InGa5P6 (space group Pmm2) by PET-OMat-S (machine-learned potential) (remark: without LO-TO splitting) -> top optical phonon 370 cm⁻¹